{"compound": "individual Au atom on an uncovered InP(110) substrate", "method": "PBEsol", "remark": "the same calculation in r2SCAN+rVV10 missed its lab check on barriers; the program warned about an electronic state", "Ea for hopping along the fast-diffusion direction [eV]": 0.078, "hopping barrier in the direction with the second-lowest diffusion barrier [eV]": 0.831}
{"compound": "Ti₂CN", "space_group": "I4₁/amd, tetragonal", "system": "migration of the Cl interstitial, stable configuration: substitutional Cl on the C sublattice plus the ejected C atom", "method": "r2SCAN+rVV10 on rescaled r2SCAN geometries", "remark": "not checked against measurements; the lowest interstitial has a host atom off its site, which may take a high barrier to reach; in the undisturbed crystal it would dissolve less, bind to vacancies much more strongly and perhaps move faster; the small cell strains the interstitial, raising its energy; the small cell strains the saddle, raising its energy; a lower path may have been missed; reaching this path from the most stable site may cost more", "3D migration energy barrier Em without zero-point correction [eV]": 4.31, "energy barrier to diffusion in 3D with zero-point vibrational energy from r2SCAN [eV]": 4.30}
{"compound": "Co substituting for Si at the (101) twin boundary in MnP-type NiSi", "system": "1.98 solute atoms per nm²", "method": "LDA", "remark": "a lower structure may exist", "magnetic moment of the Co impurity [μB]": 0.87}
{"compound": "glassy Y₂Si₂O₇", "system": "one N2 molecule", "method": "transition-state theory on r2SCAN on r2SCAN+rVV10 geometries", "remark": "not checked against measurements; a learned potential made the glass; uncertain by an order of magnitude or more; a real film may be far more permeable; in some cells a lower path may be missing", "median log10 gas permeability over 5 cells (mol·m⁻¹·s⁻¹·Pa⁻¹, dilute limit, 25 °C)": -76.9, "median log10 gas permeability over 5 cells (mol·m⁻¹·s⁻¹·Pa⁻¹, dilute limit, 200 °C)": -54.3, "median log10 gas permeability over 5 cells (mol·m⁻¹·s⁻¹·Pa⁻¹, dilute limit, 400 °C)": -42.8, "median log10 gas permeability over 5 cells (mol·m⁻¹·s⁻¹·Pa⁻¹, dilute limit, 900 °C)": -31.1}
{"compound": "rutile (titanium(IV) oxide)", "system": "substitutional Os on the Ti site, spin-polarized, total moment 0 μB at charge state +4 and 1 μB at charge state +3", "method": "DD-r2SCAN", "remark": "an unsure charge correction; depends on the cell's size; the host also self-traps holes; such values missed their lab check", "vertical photoionization energy for hole emission from charge state +4 [eV]": 1.54}
{"compound": "the reaction cyclo[CH2CH2CH2CH2CH]* → cyclo[CH2CH2CH2CHCH]* + H* on Mo/Si-terminated tetragonal MoSi2(110)", "method": "RPBE//rev-vdW-DF2", "remark": "not checked against measurements", "reaction energy relative to isolated adsorbed species, without coadsorbate interactions [eV]": 0.33}
{"compound": "amorphous InGaZnO4 (cooled at 3 K/ps)", "system": "In atom (bonded to 6 O; 3.61 Å from the defect) at an O vacancy holding two H (charge 0; as two H on metals; the missing O was bonded to 2 In and 2 Zn; nearest metals In at 2.0 Å, Zn at 2.0 Å, Zn at 2.2 Å, In at 2.7 Å and Ga at 3.3 Å)", "method": "HSE06 on r2SCAN geometries", "remark": "such values missed their lab check, which had only other elements; a learned potential made the glass", "C_Q (e²qQ/h) of ¹¹⁵In [MHz]": -90}
{"compound": "clean Mo(110)", "system": "band of the C-H stretch of CH3 bonded to C (the higher in wavenumber of 2 such; one mode per cell) at the reacting site before the step Et* → CH2=CH2* + H* (earlier: Et is adsorbed alone), 1.1 nm² per periodic cell", "method": "r2SCAN+rVV10", "mean length of the bonds involved in the stretch [angstrom]": 1.092, "Cartesian IFC between the bonded atoms in the bond direction [eV/Å²]": 30.5}
{"compound": "zinc monoselenide", "system": "substitutional C on the Zn site", "method": "HSE06", "closest carbon–selenium distance, charge state -1 [angstrom]": 1.73, "C displacement from the ideal lattice site, charge state -1 [angstrom]": 2.79}
{"compound": "calcia", "space_group": "Fm3̄m, cubic", "system": "(211) face, 15.6 Å thick slab, stepped cleavage, 6.78 × 8.30 Å surface cell, Ca atom 1.00 Å below the topmost atom", "method": "r²SCAN", "Bader charge [e]": 1.47, "d_min(Ca-O) [angstrom]": 2.13}
{"compound": "clean Pt(111)", "system": "one impact of a neutral 4 eV Xe atom, snapshot at maximum force on the projectile, 45° off normal, 0 K slab, initial line of flight 1.61 and 0.84 Å from two outermost-layer Pt atoms", "method": "RPBE on r2SCAN geometries", "remark": "not checked against measurements; one trajectory, not a mean", "potential energy change ΔE_pot from the resting slab and far-off projectile [eV]": 2.06}
{"compound": "initially bare Al(111), then modified (added F: 10.9 per nm²)", "system": "recoil ejection of AlF from the surface, kick along the outward normal to the group AlF as a whole with ligands that it shared with its neighbours, which has 6 Al-Al and 1 F-Al bonds to the surface and whose Al lies 4.28 Å below the highest atom, 0.83 nm² cell at 0 K, one trajectory after a recoil of 4.375 eV", "method": "r2SCAN molecular dynamics", "restoring force on the AlF group at t = 220.71 fs [eV/Å]": 0.13, "restoring force on the AlF group at t = 282.82 fs [eV/Å]": 0.06, "restoring force on the AlF group at t = 351.47 fs [eV/Å]": 0.02, "restoring force on the AlF group at t = 429.93 fs [eV/Å]": -0.01}
{"compound": "gallium monophosphide", "system": "complex of substitutional N on the P site and a Ga vacancy, charge state -1, C_3v symmetry", "method": "RPBE at r2SCAN's lattice", "remark": "the cell may be too small", "mean bond length d_N–Ga from the defect N to its 3 nearest Ga atoms (64-atom host supercell, 1×1×1 k-mesh) [angstrom]": 1.924}
{"compound": "(OH + H)/Si(100)-(2×1) (one pair per dimer, all OH on one side of the row)", "system": "surface Si atom (bonded to H and 2 Si, and to C of the adsorbate; 1.4 Å below the adsorbate-free surface's top heavy atom) beside reacted COS (inserted into a surface Si-Si bond), θ = 0.85 nm⁻²", "method": "r2SCAN ΔSCF on r2SCAN+rVV10 geometries", "remark": "its lab check passed, but had no case like this; the surface is metastable, as it has a lower form; other products may be lower", "Si 2p3/2 binding energy (referenced to the vacuum level of the adsorbate-free surface, calibrated to one measured line) [eV]": 104.14, "Si 2p3/2 chemical shift referenced to the substrate's own Si 2p3/2 line [eV]": 0.57, "Si 2p3/2 XPS shift due to initial-state effects, measured from the substrate's own peak [eV]": 0.11, "Si 2p3/2 core-level shift from the substrate line (final-state part only) [eV]": 0.46}
{"compound": "(0001) surface of β-Si₃N₄ terminated by Cl (6.0 nm⁻²) and NH (6.0 nm⁻²)", "system": "etch step (*N)SiCl3 + HF(g) → *NH + SiCl3F(g) (HF breaking the last Si-N back bond; once the site has reacted with 2 HCl), A_cell = 1.50 nm²", "method": "rev-vdW-DF2//r2SCAN+rVV10", "remark": "r2SCAN+rVV10 missed its lab check on barriers; a higher saddle may lie on the way; includes the strain of a crowded layer", "activation energy Ea with respect to the adsorbed reactant state [eV]": 0.70, "transition-state energy relative to the separated reactants [eV]": 0.45, "reverse barrier height measured from the adsorbed product state [eV]": 2.36, "overall energy barrier (largest increase from any state to a subsequent one, including desorption) [eV]": 0.70}
{"compound": "In-Ga-Zn oxide (amorphous, 2:1:3 metal atomic ratio)", "system": "Zn atom (bonded to 4 O; 3.94 Å from the defect) at interstitial H (charge -1; as H on metal; nearest metals Zn at 1.7 Å, Zn at 1.8 Å, Zn at 1.9 Å, Ga at 3.5 Å and In at 3.5 Å)", "method": "LAK on r2SCAN geometries", "remark": "such values missed their lab check; a learned potential made the glass; usually not the lowest form at this charge; includes a lasting rearrangement of the glass", "C_Q (e²qQ/h) of ⁶⁷Zn [MHz]": -21.0}
{"compound": "clean Au(111)", "system": "surface Au atom (bonded to H and 9 Au; 0.1 Å above the adsorbate-free surface's top heavy atom; one of 4 alike) beside the adsorbed product of the step H2 → H* + H* (H2 dissociates at a bond to H), θ = 0.86 nm⁻²", "method": "r2SCAN on r2SCAN+rVV10 geometries", "remark": "the real surface's full reconstruction is left out; the product may have lower forms", "initial-state Bader charge of Au (no core hole) [e]": 0.00, "Bader atomic charge q(Au) in the core-hole final state, hole charge counted [e]": 0.32, "range of initial-state Au 4f7/2 core-level shifts among like atoms (max − min) [eV]": 0.09}
{"compound": "HfF₄(100) slab with one more HfF₄ unit", "system": "ligand transfer F* + Hacac → acac* + HF, which hands acac to the added Hf atom (originally bonded to 6 F), 1.52 nm² slab cell", "method": "r2SCAN+rVV10", "change in zero-point energy from the adsorbed state to the transition state [eV]": -0.02, "zero-point contribution to the energy of the transition state above the separated reactants [eV]": 0.02, "zero-point correction to the adsorption energy before reaction [eV]": 0.04, "change in zero-point energy from the separated reactants to the separated products [eV]": -0.09}
{"compound": "MoBr₄(ads) on Mo₃Si(110) (Si-term., 3.7 N(CH₃)₂/nm² preadsorbed)", "system": "slab cell with a surface area of 1.35 nm²", "method": "rev-vdW-DF2", "remark": "the layer rearranges into a higher form than its reference, and a lower one may exist; the search may have missed a lower arrangement of the layer", "shortest Mo–Si bond length between adsorbate and surface [angstrom]": 2.50, "minimum Mo-Mo bond length between adsorbate and surface [angstrom]": 2.82, "shortest Br–Mo bond length between adsorbate and surface [angstrom]": 2.59, "shortest Br–Si bond length between adsorbate and surface [angstrom]": 2.77, "longest molybdenum-bromine bond length in the adsorbate [angstrom]": 2.75}
{"compound": "the reaction Al(CH3CH(CH2)CH3)F2* → Al(CH3CH(CH2)CH3)F* + F* on Al/Ru-terminated RuAl(110)", "method": "rev-vdW-DF2", "remark": "this method puts whole depositions too far uphill", "reaction energy relative to isolated adsorbed species, without coadsorbate interactions [eV]": 0.54}
{"compound": "reaction Rh(Me-amd)(CO)2* → Rh(CO)2* + Me-amd* on Rh(111) precovered with 5.1 C2H5 per nm²", "system": "1.57 nm² cell, Me-amd: N,N'-dimethylacetamidinate", "method": "optB88-vdW//rev-vdW-DF2", "remark": "the same calculation in rev-vdW-DF2 missed its lab check on clean surfaces' barriers; a ligand is bound by another atom than usual; no saddle, and the path may rise further", "barrier along the proposed path, relative to the adsorbed reactant [eV]": 1.41}
{"compound": "In-Ga-Zn oxide (amorphous, 4:1:1 metal atomic ratio)", "system": "Ga atom (bonded to 4 O at 1.79 to 1.92 Å), defect-free, melt-quenched sample 6", "method": "HSE06 on r2SCAN geometries", "remark": "such values missed their lab check; a learned potential made the glass; the sign means little, as η is near 1", "⁷¹Ga quadrupolar coupling constant C_Q [MHz]": -20.1}
{"compound": "CoSi2", "space_group": "Fm-3m", "system": "Pt migration by the vacancy mechanism, starting from Pt on Si's site and a vacancy of Si, whose lowest pair has Pt moved to Co's site", "method": "PBEsol on r2SCAN geometries", "remark": "not checked against measurements; a structure wasn't relaxed in its final electronic state; the host rearranges differently round the pair and the lone vacancy", "binding energy of the solute–vacancy pair (positive values mean binding) [eV]": 0.94}
{"compound": "In-Ga-Zn oxide (amorphous, 2:3:1 metal atomic ratio)", "system": "O atom (bonded to 1 In, 1 Ga and 1 Zn; 2.84 Å from the defect) at an O vacancy with one H 3.4 Å away (charge -1; as H on metal; the missing O was bonded to 2 In, 1 Ga and 1 Zn; the metals nearest to the vacant site are In at 1.5 Å, In at 1.8 Å, In at 2.6 Å, In at 2.8 Å and Ga at 3.4 Å)", "method": "LAK on r2SCAN geometries", "remark": "such values missed their lab check; a learned potential made the glass; metals trap two of the electrons, and in HSE06 such forms are almost never as stable as charge +1", "C_Q(¹⁷O) [MHz]": 4.84}